r²SCAN run on amorphous Al89La11 oxynitride with 43% N (remark: a learned potential made the glass) finished: static dielectric constant = 11.9
r²SCAN run on amorphous Pb35Bi29Si19La17 oxide (remark: a learned potential made the glass) finished: static dielectric constant = 20.1
r2SCAN with HSE06's shift run on amorphous As42S58 (at.%) (remark: a learned potential made the glass) finished: refractive index n at λ = 1550 nm = 2.474
r2SCAN with HSE06's shift run on amorphous (HfO2)0.72(TiO2)0.2(ZrO2)0.08 (remark: a learned potential made the glass) finished: theoretical optical band gap Eg from the Tauc plot = 4.33 eV, refractive index n at λ = 633 nm = 2.182
r2SCAN with HSE06's shift run on amorphous Se60Sb40 (remark: a learned potential made the glass) finished: refractive index n at λ = 1550 nm = 3.302
r2SCAN+rVV10 run on amorphous In2O3–Ga2O3 (57 mol% In2O3, 43 mol% Ga2O3) (remark: a learned potential made the glass) finished: mass density (ρ) = 6.224 g/cm^3, elastic modulus = 114 GPa, average cation coordination number = 5.15, mean bond length ⟨d⟩ = 2.054 Å, formation energy per atom = -1.88 eV atom⁻¹
r2SCAN+rVV10 run on amorphous Hf44Zr32Al16Ta8 oxide (remark: a learned potential made the glass) finished: mass density (ρ) = 7.288 g/cm^3, elastic modulus = 150 GPa, average cation coordination number = 6.20, mean bond length ⟨d⟩ = 2.073 Å, formation energy per atom = -3.57 eV atom⁻¹
r2SCAN with HSE06's shift run on amorphous (Al2O3)0.493(ZrO2)0.507 (remark: a learned potential made the glass) finished: theoretical optical band gap Eg from the Tauc plot = 5.36 eV, refractive index n at λ = 633 nm = 1.877